Relaxed structures from a DFT study of C on Si's site near the interface of SiO2 on 4H-SiC(11-20)

They can include metastable forms and reference structures, such as a clean host or a free molecule. Learned potentials proposed many of the starting structures, and made any amorphous part.

A periodic cell (C81H4O57Si105), relaxed in r2SCAN:
247
Lattice="10.6618 0 0 0 10.0772 0 0.455 0.5969 26.1351" pbc="T T T"
C 8.158 2.151 0.507
Si 6.237 7.451 0.462
Si 2.813 0.12 0.645
C 2.825 2.04 0.612
Si 8.033 0.277 0.724
Si 4.546 5.101 0.73
C 4.467 6.966 0.654
C 10.012 7.198 0.7
C 6.268 10.015 0.681
Si 1.024 2.619 0.784
Si 6.295 2.568 0.759
C 0.92 4.513 0.762
C 6.311 4.489 0.83
Si 9.897 5.329 0.765
C 1.067 9.504 0.757
Si 1.142 7.654 0.862
Si 9.023 2.747 2.138
C 7.205 7.136 2.106
Si 0.101 0.162 2.231
Si 5.415 0.168 2.23
Si 3.69 2.646 2.221
Si 3.693 7.681 2.243
Si 8.995 7.784 2.191
C 3.647 9.579 2.222
C 8.992 9.668 2.22
C 5.443 2.047 2.322
C 0.113 2.052 2.267
C 3.651 4.519 2.252
C 9.011 4.635 2.264
Si 1.887 5.151 2.284
Si 7.219 5.218 2.278
C 1.945 7.019 2.352
C 8.121 2.095 3.713
Si 6.347 7.747 3.723
Si 2.778 0.145 3.763
Si 8.098 0.191 3.758
C 2.775 2.04 3.759
Si 1 2.674 3.802
Si 6.34 2.703 3.798
C 0.995 4.558 3.816
C 6.34 4.593 3.812
Si 4.561 5.193 3.781
Si 9.888 5.223 3.8
C 4.585 7.088 3.768
C 9.874 7.122 3.758
Si 1.002 7.716 3.808
C 1.004 9.602 3.773
C 6.326 9.619 3.789
Si 0.113 0.166 5.312
Si 5.453 0.166 5.314
C 0.113 2.058 5.332
C 5.453 2.066 5.333
Si 3.674 2.678 5.301
Si 9.004 2.696 5.288
C 3.671 4.57 5.32
C 9.004 4.585 5.328
Si 1.897 5.202 5.333
Si 7.229 5.222 5.329
C 1.899 7.097 5.336
C 7.233 7.112 5.283
Si 3.681 7.723 5.302
Si 9 7.743 5.301
C 3.672 9.61 5.309
C 8.995 9.631 5.304
Si 2.784 0.167 6.844
Si 8.113 0.176 6.843
C 2.783 2.063 6.845
C 8.115 2.072 6.839
C 4.57 7.102 6.839
C 9.897 7.111 6.843
Si 6.345 7.734 6.829
Si 1.006 2.688 6.865
Si 6.338 2.693 6.861
C 1.01 4.577 6.872
C 6.343 4.583 6.866
Si 4.567 5.208 6.853
Si 9.897 5.214 6.855
Si 1.013 7.73 6.86
C 1.006 9.618 6.856
C 6.338 9.62 6.859
C 5.45 2.069 8.404
C 10.779 2.07 8.411
Si 3.672 2.689 8.381
Si 9.004 2.695 8.383
C 3.68 4.578 8.396
C 9.012 4.583 8.393
Si 1.906 5.211 8.402
Si 7.236 5.215 8.393
C 1.908 7.107 8.395
C 7.239 7.109 8.372
Si 3.685 7.729 8.372
Si 9.013 7.735 8.379
C 3.674 9.617 8.386
C 9.004 9.624 8.385
Si 5.451 10.25 8.389
Si 10.78 10.252 8.393
C 2.78 2.064 9.915
C 8.112 2.072 9.928
Si 6.336 2.694 9.941
C 1.022 4.583 9.948
C 6.353 4.582 9.938
Si 4.577 5.209 9.929
Si 9.909 5.215 9.92
C 4.583 7.103 9.901
C 9.914 7.11 9.918
Si 1.024 7.736 9.927
Si 6.358 7.734 9.908
C 1.005 9.627 9.938
C 6.338 9.623 9.929
Si 2.783 10.248 9.921
Si 8.115 10.253 9.92
Si 1.006 2.695 9.952
Si 3.663 2.687 11.442
C 7.275 7.111 11.439
Si 3.698 7.72 11.428
C 5.438 2.074 11.489
C 10.768 2.088 11.518
Si 8.998 2.699 11.461
C 3.691 4.569 11.473
C 9.03 4.587 11.459
Si 1.925 5.217 11.48
Si 7.252 5.215 11.464
C 1.923 7.111 11.46
Si 9.045 7.743 11.454
C 3.672 9.61 11.462
C 9.002 9.63 11.459
Si 5.437 10.259 11.459
Si 10.777 10.266 11.478
C 2.733 2.046 12.929
C 4.647 7.043 12.902
Si 6.381 7.748 12.946
C 8.078 2.057 12.996
Si 6.325 2.697 13.04
C 6.375 4.579 13.026
Si 4.595 5.167 13.016
Si 9.948 5.241 12.97
C 9.951 7.124 13.003
Si 1.07 7.753 13.008
C 0.995 9.629 13.018
C 6.303 9.638 12.992
Si 2.762 10.242 12.993
Si 8.081 10.236 12.988
Si 1.015 2.734 13.066
C 1.08 4.631 13.059
Si 8.969 2.742 14.436
Si 3.858 7.691 14.397
Si 3.564 2.604 14.454
C 9.036 4.623 14.481
Si 7.286 5.311 14.496
C 2.075 7.217 14.529
C 7.261 7.171 14.493
Si 9.019 7.716 14.523
C 3.722 9.532 14.48
C 8.985 9.57 14.473
Si 10.695 10.225 14.521
C 5.354 2.05 14.571
C 10.713 2.046 14.59
C 3.726 4.509 14.624
Si 1.99 5.337 14.609
Si 5.447 10.234 14.576
H 8.491 9.944 15.377
H 2.874 2.086 15.651
O 4.759 7.276 15.739
O 0.956 5.075 15.84
O 3.059 9.494 15.807
O 6.198 9.483 15.836
O 5.487 2.695 15.889
O 6.446 5.021 15.871
Si 10.01 5.334 15.914
O 9.696 6.943 15.857
Si 1.789 8.418 15.948
O 0.558 9.471 15.879
O 8.436 2.358 15.961
O 0.328 2.451 15.999
Si 5.008 4.283 16.016
Si 6.297 7.836 15.952
Si 9.667 2.834 16.928
O 9.588 4.45 17.224
O 1.711 7.594 17.328
O 6.965 7.519 17.405
O 4.457 4.577 17.503
O 9.652 2.092 18.33
Si 1.805 7.758 18.92
Si 7.199 8.188 18.865
O 8.662 8.914 18.937
Si 4.687 4.235 19.053
O 5.898 9.138 19.106
O 3.4 7.942 19.205
O 4.401 2.68 19.336
O 0.718 8.91 19.317
O 6.223 4.452 19.509
O 3.632 10.356 19.586
O 1.444 6.439 19.796
Si 4.448 9.005 19.817
Si 9.411 2.155 19.912
Si 9.92 9.235 19.93
O 3.719 5.125 19.965
O 7.194 7.147 20.091
Si 3.55 1.702 20.267
O 2.018 2.172 20.315
O 7.899 2.563 20.298
O 9.79 0.686 20.421
O 10.343 3.209 20.684
Si 7.028 3.834 20.77
Si 2.48 5.704 20.815
Si 1.131 3.023 21.349
O 9.811 8.442 21.336
O 7.863 5.05 21.422
O 4.685 8.681 21.387
O 1.725 4.501 21.568
Si 7.164 6.504 21.567
O 4.133 1.573 21.779
O 6.031 3.324 21.934
O 3.036 6.7 21.961
O 5.646 6.364 22.114
Si 4.43 7.412 22.37
Si 5.231 2.216 22.745
O 7.934 7.393 22.674
Si 9.046 8.536 22.735
O 1.113 2.244 22.778
O 8.256 10.024 22.853
O 6.351 0.99 23.092
C 7.621 0.964 23.307
O 8.243 1.917 23.852
O 4.408 7.91 23.892
O 10.075 8.398 23.944
O 10.095 3.687 23.988
O 4.563 2.736 24.079
Si 0.928 3.071 24.165
O 2.298 3.938 24.332
O 7.619 4.416 24.391
Si 8.752 3.293 24.816
Si 3.682 3.572 25.162
O 7.34 7.178 25.324
Si 3.945 8.323 25.383
Si 10.241 9.015 25.44
O 4.343 5.015 25.507
Si 7.724 5.621 25.511
O 0.912 9.979 25.537
O 3.886 9.966 25.491
O 0.771 2.435 25.641
O 9.043 10.075 25.587
H 5.987 2.933 25.682
O 9.355 5.532 25.668
O 2.428 7.752 25.656
O 6.579 9.503 25.898
H 1.912 5.504 26.031

A periodic cell (C81H4O57Si105), relaxed in r2SCAN:
247
Lattice="10.6618 0 0 0 10.0772 0 0.455 0.5969 26.1351" pbc="T T T"
C 8.076 2.091 0.543
C 6.442 9.518 0.509
Si 2.81 0.137 0.618
C 2.819 2.058 0.587
C 4.557 7.061 0.64
Si 6.348 7.611 0.604
Si 8.124 0.208 0.714
Si 4.567 5.172 0.702
C 10.049 7.206 0.725
C 1.096 9.489 0.743
Si 1.016 2.617 0.772
Si 6.311 2.711 0.78
C 0.931 4.513 0.773
C 6.333 4.575 0.806
Si 9.917 5.334 0.759
Si 1.178 7.645 0.877
Si 5.46 0.134 2.128
Si 9.014 2.722 2.133
Si 0.117 0.157 2.205
Si 3.692 2.654 2.182
C 3.685 4.539 2.229
C 7.261 7.11 2.192
Si 3.724 7.696 2.235
Si 9.042 7.761 2.219
C 3.688 9.6 2.183
C 9.002 9.646 2.235
C 0.112 2.043 2.261
C 5.453 2.02 2.26
C 9.021 4.615 2.252
Si 1.91 5.148 2.28
Si 7.242 5.221 2.29
C 1.986 7.018 2.364
Si 2.804 0.155 3.736
C 2.79 2.048 3.735
C 8.13 2.08 3.717
Si 6.378 7.724 3.747
C 1.028 9.598 3.747
C 6.357 9.607 3.707
Si 8.126 0.185 3.758
Si 1.007 2.669 3.79
Si 6.349 2.673 3.778
C 1.014 4.551 3.811
C 6.348 4.565 3.801
Si 4.576 5.19 3.772
Si 9.907 5.205 3.793
C 4.611 7.089 3.765
C 9.912 7.106 3.772
Si 1.035 7.709 3.812
Si 0.133 0.16 5.298
Si 5.462 0.16 5.271
C 0.126 2.051 5.322
C 5.461 2.054 5.311
Si 3.682 2.675 5.287
Si 9.015 2.687 5.287
C 3.685 4.566 5.31
C 9.017 4.574 5.322
Si 1.91 5.195 5.332
Si 7.24 5.202 5.325
C 1.92 7.091 5.341
C 7.251 7.098 5.297
Si 3.698 7.716 5.3
Si 9.023 7.727 5.307
C 3.687 9.605 5.284
C 9.013 9.618 5.297
Si 2.798 0.162 6.83
Si 8.127 0.168 6.836
C 2.794 2.057 6.83
C 8.125 2.062 6.833
Si 6.347 2.682 6.85
Si 4.577 5.2 6.849
C 4.582 7.095 6.837
C 9.912 7.101 6.847
Si 6.358 7.723 6.834
C 1.02 9.61 6.843
C 6.35 9.611 6.822
Si 1.016 2.681 6.858
C 1.021 4.569 6.867
C 6.352 4.571 6.86
Si 9.908 5.205 6.855
Si 1.027 7.722 6.863
C 5.458 2.06 8.39
C 10.787 2.063 8.402
Si 3.68 2.682 8.373
Si 9.011 2.688 8.381
C 3.689 4.571 8.389
C 9.02 4.576 8.388
Si 1.913 5.204 8.402
Si 7.244 5.206 8.392
C 1.917 7.1 8.398
C 7.247 7.101 8.375
Si 3.693 7.721 8.373
Si 9.023 7.727 8.383
C 3.683 9.61 8.373
C 9.012 9.616 8.377
Si 5.459 10.242 8.371
Si 10.79 10.246 8.385
C 2.787 2.058 9.904
C 8.118 2.065 9.922
Si 1.012 2.689 9.947
Si 6.342 2.686 9.935
C 1.028 4.577 9.944
C 6.358 4.575 9.933
Si 4.582 5.203 9.928
Si 9.914 5.209 9.921
C 4.587 7.097 9.902
C 9.919 7.104 9.919
Si 1.029 7.729 9.932
Si 6.363 7.727 9.911
C 1.011 9.62 9.929
C 6.343 9.617 9.915
Si 2.789 10.241 9.916
Si 8.121 10.247 9.915
Si 3.667 2.681 11.438
C 7.274 7.106 11.443
Si 3.7 7.714 11.434
C 5.443 2.068 11.481
C 10.772 2.082 11.509
Si 9.001 2.693 11.461
C 3.694 4.564 11.469
C 9.032 4.581 11.456
Si 1.928 5.212 11.482
Si 7.253 5.209 11.466
C 1.925 7.106 11.466
Si 9.046 7.737 11.458
C 3.675 9.604 11.459
C 9.003 9.624 11.454
Si 5.439 10.252 11.455
Si 10.78 10.259 11.473
C 2.735 2.039 12.921
C 4.641 7.04 12.911
C 8.08 2.053 12.994
Si 6.327 2.692 13.039
C 6.374 4.575 13.024
Si 4.593 5.162 13.018
Si 9.947 5.236 12.972
C 9.949 7.119 13.004
Si 1.069 7.748 13.02
Si 6.377 7.742 12.956
C 0.995 9.624 13.011
C 6.3 9.632 12.989
Si 2.761 10.236 12.997
Si 8.079 10.232 12.987
Si 1.017 2.73 13.059
C 1.08 4.628 13.056
Si 3.564 2.597 14.449
Si 8.971 2.739 14.44
Si 3.85 7.685 14.414
C 9.033 4.62 14.48
Si 7.282 5.306 14.503
C 7.257 7.166 14.504
Si 9.014 7.712 14.527
C 3.714 9.526 14.495
C 8.983 9.566 14.467
Si 10.692 10.229 14.51
C 5.354 2.043 14.568
C 10.716 2.048 14.576
C 3.723 4.501 14.614
Si 1.989 5.332 14.613
C 2.066 7.215 14.553
Si 5.443 10.225 14.584
H 8.492 9.944 15.372
H 2.872 2.074 15.642
O 4.757 7.267 15.749
O 0.955 5.072 15.841
O 3.059 9.479 15.828
O 6.198 9.473 15.838
O 5.48 2.689 15.883
O 6.436 5.011 15.871
Si 10.009 5.332 15.917
O 9.697 6.941 15.854
O 0.557 9.494 15.868
O 8.456 2.347 15.967
O 0.344 2.456 15.976
Si 4.995 4.277 16.016
Si 6.295 7.826 15.977
Si 1.768 8.423 15.986
Si 9.695 2.828 16.93
O 9.588 4.445 17.218
O 6.953 7.502 17.431
O 1.592 7.659 17.391
O 4.401 4.577 17.478
O 9.74 2.097 18.331
Si 7.115 8.164 18.915
Si 4.592 4.261 19.045
Si 1.633 7.761 19.001
O 8.52 8.986 19.004
O 5.758 9.037 19.093
O 4.24 2.728 19.344
O 3.217 7.976 19.296
O 6.125 4.457 19.494
O 0.514 8.838 19.484
O 3.595 10.386 19.594
O 1.32 6.4 19.833
Si 4.331 8.999 19.849
Si 9.376 2.2 19.895
O 3.645 5.208 19.916
O 7.836 2.587 20.117
Si 9.727 9.28 20.069
O 7.172 7.139 20.155
Si 3.427 1.723 20.283
O 1.871 2.126 20.294
O 9.738 0.756 20.461
O 10.257 3.266 20.718
Si 6.941 3.777 20.72
Si 2.409 5.701 20.822
Si 1.05 3.012 21.355
O 7.781 4.967 21.408
O 4.6 8.676 21.411
O 9.428 8.621 21.501
O 1.725 4.457 21.57
Si 7.117 6.425 21.604
O 3.945 1.638 21.812
O 5.97 3.205 21.86
O 2.963 6.686 21.985
O 5.57 6.326 22.093
Si 4.374 7.386 22.364
Si 5.14 2.167 22.75
O 1.05 2.243 22.791
O 7.898 7.167 22.806
Si 8.768 8.519 22.966
O 6.049 0.884 23.165
O 7.795 9.689 23.529
O 4.405 7.876 23.897
C 7.108 0.703 24.02
O 7.928 1.835 24.003
O 4.527 2.882 24.044
O 9.95 3.544 24.027
O 10.024 8.325 23.977
Si 0.823 3.038 24.183
O 2.179 3.96 24.367
O 7.579 4.462 24.445
Si 8.557 3.147 24.774
Si 3.617 3.639 25.126
O 6.425 10.568 25.291
Si 3.963 8.329 25.37
Si 10.33 8.989 25.409
O 4.297 5.073 25.524
Si 7.781 5.723 25.489
O 7.464 7.35 25.454
O 1.052 9.893 25.485
O 3.875 9.966 25.479
O 9.398 5.592 25.642
O 9.289 10.197 25.579
O 0.742 2.4 25.67
O 2.485 7.7 25.704
H 5.994 2.871 25.754
H 1.916 5.503 26.039

A periodic cell (C81H4O57Si105), relaxed in r2SCAN:
247
Lattice="10.6618 0 0 0 10.0772 0 0.455 0.5969 26.1351" pbc="T T T"
C 8.122 2.147 0.523
Si 2.807 0.162 0.62
Si 8.087 0.284 0.609
C 2.835 2.069 0.59
C 4.545 7.069 0.634
Si 6.321 7.633 0.593
Si 1.027 2.645 0.749
Si 6.363 2.705 0.749
Si 4.584 5.164 0.684
C 10.048 7.236 0.715
C 1.076 9.527 0.728
C 0.947 4.54 0.757
C 6.346 4.583 0.796
Si 9.931 5.363 0.769
Si 1.166 7.685 0.864
C 6.475 9.468 0.95
Si 9.016 2.737 2.119
Si 0.111 0.195 2.193
Si 3.697 2.677 2.182
C 3.689 4.56 2.221
C 7.26 7.136 2.206
Si 3.717 7.711 2.237
Si 9.041 7.791 2.203
C 3.661 9.617 2.207
C 8.976 9.678 2.203
Si 5.411 0.184 2.271
C 0.123 2.074 2.25
C 5.465 2.055 2.27
C 9.03 4.638 2.258
Si 1.914 5.172 2.267
Si 7.245 5.225 2.283
C 1.978 7.045 2.351
C 2.791 2.071 3.739
C 8.135 2.106 3.725
C 1.006 9.621 3.748
Si 2.781 0.18 3.751
Si 8.127 0.217 3.755
Si 1.008 2.694 3.784
Si 6.356 2.7 3.787
C 1.017 4.576 3.803
C 6.351 4.592 3.805
Si 4.576 5.208 3.769
Si 9.907 5.227 3.794
C 4.607 7.109 3.766
C 9.906 7.131 3.766
Si 1.029 7.731 3.806
Si 6.374 7.738 3.765
C 6.36 9.624 3.79
Si 0.127 0.182 5.303
Si 5.449 0.189 5.321
C 0.127 2.072 5.32
C 5.46 2.078 5.322
Si 3.68 2.697 5.292
Si 9.016 2.707 5.291
C 3.685 4.587 5.308
C 9.019 4.595 5.325
Si 1.909 5.215 5.328
Si 7.243 5.22 5.331
C 1.915 7.113 5.336
C 7.251 7.116 5.308
Si 3.693 7.735 5.303
Si 9.022 7.747 5.306
C 3.676 9.626 5.295
C 9.01 9.638 5.297
Si 2.79 0.18 6.841
Si 8.125 0.187 6.842
C 2.793 2.074 6.834
C 8.125 2.08 6.838
Si 4.576 5.217 6.85
C 4.581 7.112 6.837
C 9.91 7.119 6.846
Si 6.355 7.738 6.844
C 1.015 9.628 6.846
C 6.348 9.626 6.846
Si 1.015 2.698 6.86
Si 6.348 2.701 6.86
C 1.022 4.587 6.865
C 6.352 4.589 6.863
Si 9.908 5.222 6.857
Si 1.025 7.739 6.862
C 5.457 2.074 8.397
C 10.787 2.076 8.404
Si 3.679 2.696 8.378
Si 9.012 2.701 8.386
C 3.688 4.585 8.388
C 9.02 4.59 8.39
Si 1.913 5.217 8.401
Si 7.244 5.219 8.396
C 1.916 7.114 8.394
C 7.247 7.114 8.379
Si 3.692 7.735 8.375
Si 9.022 7.74 8.385
C 3.68 9.623 8.378
C 9.011 9.629 8.38
Si 5.456 10.257 8.389
Si 10.788 10.26 8.39
C 2.786 2.067 9.906
C 8.118 2.075 9.925
Si 6.343 2.696 9.942
C 1.028 4.586 9.942
C 6.358 4.585 9.935
Si 4.582 5.212 9.929
Si 9.915 5.218 9.924
C 4.588 7.106 9.899
C 9.919 7.114 9.919
Si 1.029 7.739 9.931
Si 6.363 7.736 9.916
C 1.01 9.631 9.931
C 6.344 9.626 9.924
Si 2.788 10.252 9.921
Si 8.121 10.257 9.921
Si 1.012 2.699 9.952
Si 3.667 2.688 11.441
C 7.277 7.112 11.443
Si 3.701 7.72 11.431
C 5.443 2.074 11.485
C 10.772 2.088 11.513
Si 9.002 2.699 11.466
C 3.695 4.57 11.466
C 9.033 4.587 11.457
Si 1.928 5.217 11.481
Si 7.255 5.215 11.468
C 1.926 7.112 11.459
Si 9.048 7.743 11.461
C 3.675 9.61 11.458
C 9.005 9.63 11.457
Si 5.44 10.259 11.463
Si 10.78 10.266 11.478
C 2.735 2.042 12.921
C 4.647 7.041 12.901
C 8.083 2.054 12.996
Si 6.33 2.694 13.044
C 6.377 4.577 13.023
Si 4.596 5.164 13.014
Si 9.948 5.238 12.975
C 9.95 7.121 13.005
Si 1.07 7.75 13.013
Si 6.382 7.744 12.957
C 0.996 9.626 13.014
C 6.304 9.635 12.992
Si 2.763 10.239 12.995
Si 8.082 10.234 12.993
Si 1.017 2.731 13.068
C 1.08 4.628 13.053
Si 3.567 2.598 14.449
Si 8.972 2.737 14.446
Si 3.854 7.684 14.4
C 9.035 4.617 14.482
Si 7.284 5.304 14.504
C 2.072 7.21 14.529
C 7.258 7.164 14.504
Si 9.017 7.707 14.534
C 3.719 9.526 14.484
C 8.985 9.563 14.474
Si 10.695 10.222 14.521
C 5.356 2.042 14.571
C 10.717 2.041 14.591
C 3.724 4.502 14.606
Si 1.99 5.331 14.607
Si 5.447 10.224 14.587
H 8.492 9.94 15.378
H 2.869 2.079 15.641
O 4.752 7.261 15.736
O 0.957 5.059 15.833
O 3.057 9.48 15.81
O 6.195 9.464 15.842
O 5.473 2.689 15.886
O 6.434 5.007 15.867
Si 10.011 5.316 15.924
O 9.697 6.927 15.858
O 0.558 9.464 15.871
O 8.441 2.344 15.964
O 0.33 2.436 15.999
Si 4.99 4.279 16.012
Si 6.288 7.816 15.977
Si 1.783 8.405 15.961
Si 9.672 2.804 16.95
O 9.593 4.425 17.225
O 1.674 7.58 17.332
O 6.928 7.469 17.429
O 4.381 4.583 17.463
O 9.666 2.05 18.339
Si 1.745 7.752 18.934
Si 7.157 8.113 18.914
O 8.61 8.847 18.948
Si 4.58 4.231 19.024
O 5.853 9.059 19.13
O 3.329 7.974 19.205
O 4.1 2.733 19.307
O 0.646 8.884 19.321
O 6.136 4.328 19.421
O 3.659 10.372 19.648
O 1.394 6.432 19.81
Si 4.407 8.986 19.848
Si 9.319 2.08 19.918
O 3.714 5.232 19.921
Si 9.849 9.175 19.965
O 7.168 7.079 20.148
O 7.773 2.433 20.159
Si 3.357 1.71 20.286
O 1.777 2.013 20.282
O 9.721 0.625 20.437
O 10.184 3.174 20.72
Si 6.917 3.683 20.693
Si 2.438 5.668 20.799
Si 0.993 2.959 21.328
O 7.784 4.875 21.339
O 9.736 8.343 21.339
O 4.62 8.6 21.402
O 1.702 4.403 21.455
Si 7.154 6.335 21.587
O 3.825 1.731 21.83
O 5.867 3.248 21.822
O 2.991 6.604 22.005
O 5.63 6.297 22.152
Si 4.396 7.324 22.37
O 6.065 0.772 22.651
Si 5.138 2.121 22.685
O 8.041 7.048 22.737
Si 8.942 8.379 22.735
O 7.899 9.659 22.721
O 1.007 2.26 22.796
C 6.863 10.127 23.421
O 8.057 2.07 23.837
O 4.383 7.864 23.889
O 10.048 8.363 23.915
O 10.109 3.876 24.035
O 4.636 2.695 24.104
Si 0.872 3.136 24.149
O 2.312 3.932 24.305
O 7.604 4.642 24.367
Si 8.628 3.312 24.537
O 6.56 9.789 24.544
Si 3.708 3.574 25.101
Si 3.973 8.357 25.356
Si 10.272 9 25.378
O 4.372 5.022 25.5
Si 7.794 5.788 25.49
O 7.477 7.409 25.473
O 0.952 9.969 25.505
O 3.932 10 25.501
O 9.101 10.085 25.52
O 0.767 2.464 25.627
O 9.397 5.676 25.674
O 2.476 7.77 25.684
H 6.057 2.767 25.751
H 1.93 5.522 26.016

A periodic cell (C81H4O57Si105, charge +2), relaxed in r2SCAN:
247
Lattice="10.6618 0 0 0 10.0772 0 0.455 0.5969 26.1351" pbc="T T T"
O 6.541 0.182 0.047
C 8.189 2.21 0.439
Si 8.262 0.37 0.538
C 2.827 2.042 0.59
Si 6.256 7.473 0.648
Si 2.801 0.134 0.652
Si 1.022 2.624 0.747
Si 6.345 2.685 0.747
C 0.929 4.516 0.745
Si 4.546 5.118 0.727
C 4.478 7.001 0.668
C 10.029 7.203 0.689
C 1.07 9.502 0.735
C 6.331 4.561 0.811
Si 9.914 5.335 0.762
C 6.081 9.352 0.827
Si 1.156 7.654 0.874
Si 9.044 2.763 2.144
C 8.915 9.688 2.132
Si 0.094 0.173 2.209
C 5.465 1.993 2.243
C 0.117 2.054 2.241
Si 3.682 2.639 2.198
C 3.662 4.518 2.242
C 7.23 7.103 2.204
Si 9.005 7.775 2.184
C 9.021 4.636 2.253
Si 1.886 5.139 2.283
Si 7.235 5.202 2.311
Si 3.669 7.671 2.277
C 3.592 9.578 2.251
Si 5.33 0.123 2.375
C 1.94 7.01 2.358
Si 8.092 0.206 3.747
C 2.775 2.044 3.743
C 8.12 2.096 3.69
C 9.868 7.13 3.747
Si 2.731 0.156 3.794
Si 0.997 2.677 3.8
Si 6.338 2.678 3.789
C 0.992 4.558 3.808
C 6.329 4.566 3.805
Si 4.553 5.182 3.794
Si 9.889 5.224 3.806
C 4.58 7.081 3.779
Si 0.993 7.711 3.821
Si 6.344 7.712 3.79
C 0.961 9.601 3.756
C 6.329 9.595 3.807
Si 0.092 0.168 5.321
Si 5.427 0.166 5.348
C 0.107 2.057 5.317
C 5.444 2.057 5.313
Si 3.663 2.679 5.309
Si 9.001 2.698 5.294
C 3.663 4.567 5.317
C 8.999 4.584 5.318
Si 1.889 5.2 5.343
Si 7.222 5.202 5.347
C 1.886 7.096 5.335
C 7.227 7.095 5.309
Si 3.665 7.717 5.326
Si 8.992 7.737 5.311
C 3.649 9.607 5.308
C 8.976 9.629 5.277
Si 8.099 0.176 6.845
C 2.773 2.061 6.837
C 8.105 2.07 6.825
C 4.557 7.098 6.843
C 9.886 7.11 6.838
C 0.989 9.617 6.847
Si 2.765 0.167 6.861
Si 0.996 2.688 6.871
Si 6.329 2.689 6.867
C 1 4.576 6.867
C 6.331 4.576 6.865
Si 4.556 5.204 6.867
Si 9.888 5.213 6.865
Si 1 7.728 6.873
Si 6.331 7.724 6.858
C 6.325 9.613 6.856
C 5.438 2.066 8.395
C 10.768 2.069 8.403
Si 3.66 2.689 8.389
Si 8.994 2.695 8.389
C 3.668 4.576 8.395
C 9.001 4.582 8.387
Si 1.894 5.21 8.412
Si 7.226 5.211 8.406
C 1.894 7.106 8.394
C 7.227 7.105 8.379
Si 3.669 7.727 8.388
Si 9 7.734 8.389
C 3.659 9.615 8.385
C 8.99 9.622 8.373
Si 5.434 10.249 8.403
Si 10.765 10.253 8.4
C 2.768 2.064 9.911
C 8.101 2.071 9.919
Si 6.325 2.693 9.947
C 1.01 4.583 9.945
C 6.34 4.581 9.937
Si 4.565 5.209 9.94
Si 9.898 5.216 9.927
C 4.57 7.102 9.902
C 9.901 7.111 9.914
Si 1.01 7.736 9.936
Si 6.344 7.733 9.922
C 0.991 9.627 9.933
C 6.325 9.622 9.926
Si 2.768 10.248 9.931
Si 8.102 10.254 9.924
Si 0.995 2.696 9.959
Si 3.651 2.689 11.448
C 7.262 7.112 11.44
Si 3.684 7.721 11.437
C 5.426 2.075 11.485
C 10.756 2.089 11.514
Si 8.986 2.7 11.464
C 3.679 4.57 11.473
C 9.017 4.588 11.456
Si 1.913 5.218 11.487
Si 7.239 5.215 11.472
C 1.91 7.112 11.458
Si 9.031 7.744 11.461
C 3.659 9.611 11.46
C 8.989 9.63 11.453
Si 5.423 10.26 11.466
Si 10.763 10.267 11.484
C 2.721 2.048 12.928
C 4.633 7.045 12.903
C 8.065 2.058 12.989
Si 6.313 2.699 13.044
C 6.362 4.581 13.026
Si 4.582 5.169 13.024
Si 9.937 5.244 12.973
C 9.938 7.126 13.001
Si 6.367 7.75 12.953
Si 1.056 7.755 13.013
C 0.982 9.631 13.017
C 6.29 9.64 12.991
Si 2.748 10.245 12.998
Si 8.067 10.239 12.99
Si 1.003 2.736 13.07
C 1.067 4.633 13.059
Si 8.956 2.745 14.431
Si 3.845 7.693 14.401
Si 3.551 2.607 14.459
C 9.025 4.625 14.479
Si 7.275 5.313 14.5
C 2.061 7.22 14.528
C 7.248 7.172 14.494
Si 9.005 7.719 14.527
C 3.71 9.535 14.481
C 8.972 9.572 14.471
Si 10.681 10.228 14.524
C 10.7 2.048 14.588
C 5.341 2.053 14.575
C 3.713 4.512 14.626
Si 1.977 5.34 14.615
Si 5.433 10.238 14.582
H 8.475 9.949 15.374
H 2.853 2.086 15.651
O 4.747 7.276 15.741
O 0.943 5.077 15.843
O 3.046 9.498 15.805
O 6.186 9.484 15.837
O 5.469 2.699 15.891
O 6.436 5.022 15.872
Si 9.998 5.337 15.917
O 9.684 6.946 15.857
Si 1.777 8.422 15.947
O 0.543 9.472 15.88
O 8.416 2.36 15.951
O 0.31 2.455 15.995
Si 4.996 4.29 16.018
Si 6.283 7.838 15.953
Si 9.646 2.838 16.918
O 9.569 4.451 17.223
O 1.711 7.597 17.329
O 6.951 7.525 17.409
O 4.451 4.596 17.508
O 9.618 2.088 18.319
Si 7.204 8.226 18.845
Si 1.81 7.792 18.914
O 8.666 8.955 18.895
Si 4.698 4.281 19.057
O 5.906 9.175 19.103
O 3.405 7.975 19.206
O 0.731 8.96 19.294
O 4.451 2.722 19.366
O 6.232 4.528 19.518
O 3.643 10.394 19.591
O 1.445 6.491 19.82
Si 4.456 9.04 19.805
Si 9.4 2.18 19.896
Si 9.924 9.277 19.88
O 3.72 5.157 19.977
O 7.217 7.215 20.104
Si 3.574 1.743 20.262
O 2.044 2.22 20.307
O 7.899 2.607 20.32
O 9.778 0.713 20.423
O 10.346 3.24 20.648
Si 7.044 3.898 20.762
Si 2.481 5.742 20.819
Si 1.131 3.066 21.312
O 9.807 8.454 21.279
O 7.885 5.106 21.433
O 4.689 8.717 21.385
O 1.717 4.54 21.578
Si 7.178 6.558 21.562
O 4.15 1.611 21.789
O 6.049 3.399 21.947
O 3.046 6.72 21.987
O 5.668 6.405 22.131
Si 4.441 7.444 22.352
Si 5.265 2.261 22.717
O 7.927 7.46 22.699
Si 9.081 8.563 22.681
O 1.087 2.278 22.751
O 8.371 10.105 22.873
O 6.428 1.041 23.043
C 7.698 1.043 23.251
O 8.294 2.033 23.795
O 4.44 7.946 23.895
O 10.133 8.365 23.88
O 10.14 3.823 23.97
O 4.632 2.726 24.103
Si 0.942 3.118 24.118
O 2.333 3.947 24.314
O 7.614 4.557 24.368
Si 8.766 3.429 24.721
Si 3.706 3.573 25.133
O 7.399 7.369 25.436
Si 3.959 8.327 25.373
Si 10.321 8.954 25.368
O 4.37 5.014 25.511
Si 7.737 5.758 25.496
O 0.947 9.975 25.509
O 9.107 10.023 25.497
O 0.763 2.457 25.595
O 4.008 9.976 25.559
H 6.074 2.916 25.677
O 9.354 5.601 25.661
O 2.449 7.774 25.662
H 1.92 5.509 26.014
